Simulation summary

[DFT-r2SCAN] polar orthorhombic ZrO2 (space group 29) with a cation-site Ce fraction of 12.5%, clamped to the polar phase's (111) plane at 0% biaxial strain, in its own lowest orientation, one quasi-random Zr28Ce4O64 cell (remark: not checked against measurements): calculated energy gap (counting any defect levels) = 2.26 eV
[optB86b-vdW] an antiparallel bilayer of CdI2-type ZnBr2 on SnSe2 in AbC AcB stacking, sites lettered from the bottom, anions in capitals, strained to a common lattice (remark: not checked against measurements): calculated energy gap = 0.69 eV
[DFT (LDA)] anatase-based superlattice with TiO2 and GeO2 layers parallel to the (001) plane, 5 and 1 cation planes in turn, stress-free, space group I-4m2 (remark: not checked against measurements): calculated energy gap = 1.98 eV
[HSE06 on r2SCAN+rVV10 geometries] perovskite SrZrO3 supercell of 8 formula units with 1 Zr replaced by Mg and 1 O removed, lowest arrangement found, stress-free, space group P1 (remark: not checked against measurements): calculated energy gap = 4.52 eV
[HSE06 on r2SCAN+rVV10 geometries] Ca-W co-doped m-ZrO2 (P21/c), 3.12 cat% Ca and 3.12 cat% W, stress-free, one quasi-random Zr30CaWO64 cell (remark: not checked against measurements): calculated energy gap (counting any defect levels) = 3.84 eV
[DFT-HSE06] dual cation-doped m-HfO2 (P21/c) with Al on 3.12% and Y on 3.12% of cation sites and charge-compensating vacancies on 1.56% of O sites, stress-free, one quasi-random Hf30AlYO63 cell (remark: not checked against measurements): calculated energy gap (counting any defect levels) = 5.53 eV
[HSE06 on r2SCAN+rVV10 geometries] antipolar orthorhombic (Pbca) Hf0.75Zr0.25O2 doped with 12.5 cat.% Sc, charge-compensated by oxygen vacancies on 3.12% of the O sites, stress-free, one quasi-random Hf21Zr7Sc4O62 cell (remark: not checked against measurements): calculated energy gap (counting any defect levels) = 5.25 eV
[HSE06 on r2SCAN+rVV10 geometries] zb Zn0.67Mg0.33O with 4.17% anion substitution by Se, stress-free, one quasi-random Zn32Mg16O46Se2 cell (remark: this method missed its lab check): calculated energy gap (counting any defect levels) = 2.68 eV
[HSE06 on r2SCAN+rVV10 geometries] wurtzite Al0.67Sc0.33N in which Si replaces 8.33% of the cations and C replaces 8.33% of the anions, stress-free, one quasi-random Al28Sc16Si4C4N44 cell, uniform polarization reversal through the layered hexagonal structure: calculated energy gap (at the transition state) = 2.40 eV
[HSE06 on r2SCAN+rVV10 geometries] BP on MoSSe (S-Mo-Se from the bottom) in AbA Ca stacking, sites lettered from the bottom, anions in capitals, strained to a common lattice (remark: not checked against measurements): calculated energy gap = 1.29 eV
[HSE06 on r2SCAN+rVV10 geometries] wurtzite GaN co-doped with Mg (12.5% of cation sites) and Ge (12.5% of cation sites), stress-free, one quasi-random Ga36Mg6Ge6N48 cell, lowest unconstrained path found for polarization reversal in 48 formula units: calculated energy gap (at the transition state) = 2.59 eV
[HSE06 on r2SCAN+rVV10 geometries] rutile TiO2 with 4 Zn for Ti and 8 Ta for Ti in 12 formula units, lowest arrangement found, stress-free, space group P42/mnm (remark: not checked against measurements): calculated energy gap = 4.52 eV
[HSE06 on r2SCAN+rVV10 geometries] polar orthorhombic Hf0.75Zr0.25O2 (space group 29) with a cation-site Ge fraction of 3.12%, stress-free, one quasi-random Hf23Zr8GeO64 cell, uniform polarization reversal with oxygen crossing the cation planes, through Pbcm: calculated energy gap (at the transition state) = 5.30 eV
[HSE06 on r2SCAN+rVV10 geometries] tetragonal (P42/nmc) Hf0.5Zr0.5O2 co-doped with 6.25 at.% Ge and 6.25 at.% Ce (cation basis), stress-free, one quasi-random Hf14Zr14Ge2Ce2O64 cell (remark: not checked against measurements): calculated energy gap (counting any defect levels) = 4.07 eV
[HSE06 on r2SCAN+rVV10 geometries] zb Zn0.67Mg0.33O with 8.33% anion substitution by S, stress-free, one quasi-random Zn32Mg16O44S4 cell (remark: this method missed its lab check): calculated energy gap (counting any defect levels) = 2.82 eV
[HSE06 on r2SCAN+rVV10 geometries] cell of 16 MgO formula units in the NaCl structure with 6 Be substituting for Mg, one quasi-random cell, stress-free, space group P1 (remark: not checked against measurements; the rock-salt cell is probably only metastable; the rock-salt cell is far from its ideal form): calculated energy gap = 5.42 eV
[HSE06 on r2SCAN+rVV10 geometries] GaN in the NaCl (B1) structure containing 25% beryllium and 25% hafnium on the metal sites, stress-free, one quasi-random Ga24Be12Hf12N48 cell (remark: this method missed its lab check): calculated energy gap (counting any defect levels) = 3.17 eV
[HSE06 on r2SCAN+rVV10 geometries] polar orthorhombic HfO2 (space group 29) with a cation-site Ce fraction of 12.5%, (001) film at 0% biaxial strain, one quasi-random Hf28Ce4O64 cell, uniform polarization reversal through the tetragonal structure: calculated energy gap (at the transition state) = 4.06 eV
[DFT (LDA)] perovskite (BaZrO3)_8 cell with Gd occupying 2 of the Ba positions and 1 more left vacant, lowest arrangement found, stress-free, space group Pmm2 (remark: not checked against measurements; 4f levels left out): calculated energy gap = 3.53 eV
[DFT-HSE06] polar Pca2₁ phase of HfO2 with 6.25 cat.% Y and 3.12 cat.% Mo, stress-free, one quasi-random Hf29Y2MoO64 cell (remark: not checked against measurements): calculated energy gap (counting any defect levels) = 3.36 eV
[HSE06 on r2SCAN+rVV10 geometries] Ca/Ti co-substituted Al0.67Sc0.33N in the layered hexagonal phase, kept flat, with cation-site fractions of 8.33% and 8.33%, respectively, stress-free, one quasi-random Al24Sc16Ti4Ca4N48 cell (remark: this method missed its lab check): calculated energy gap (counting any defect levels) = 1.83 eV
[HSE06 on r2SCAN+rVV10 geometries] wurtzite ZnO doped with Ge (4.17% of cation sites), charge-compensated by cation vacancies (4.17% of cation sites), stress-free, one quasi-random Zn44Ge2O48 cell, lowest unconstrained path found for polarization reversal in 48 formula units: calculated energy gap (at the transition state) = 2.43 eV
[HSE06 on r2SCAN+rVV10 geometries] polar Pca2₁ phase of ZrO2 with 3.12 cat.% Sr and 3.12 cat.% W, stress-free, one quasi-random Zr30SrWO64 cell, uniform polarization reversal through the tetragonal structure: calculated energy gap (at the transition state) = 4.21 eV
[DFT-r2SCAN] antipolar Pbca phase of Hf0.5Zr0.5O2 with Al and W substituted on 12.5% and 6.25% of the cation sites, respectively, stress-free, one quasi-random Hf13Zr13Al4W2O64 cell (remark: not checked against measurements): calculated energy gap (counting any defect levels) = 2.69 eV